Simulation summary

| Formula | Space group | System | Theory | Remark | Result |
|---|---|---|---|---|---|
| BaPdPtSb2 | I4/mmm | - | DFT-r2SCAN | - | average volume per atom 24.7 Å^3/atom |
| CaCrCl4 | I4/mcm, no. 140 | - | r2SCAN+rVV10 | - | ρ_calc 2.78 g/cm^3; E_compound − E_competing phases 33 meV atom⁻¹; crystal binding energy relative to isolated atoms 3.96 eV/atom |
| Ba2CoMoO6 | Fm-3m | transition: Néel | r2SCAN+U fit to orders, Monte Carlo | - | antiferromagnetic ordering temperature T_N by total-energy mapping 26 K |
| NdSb4Te4 | P-3m1, no. 164 | - | r2SCAN+rVV10 | 4f moments left out | total magnetic moment per atom 0.00 Bohr magnetons per atom |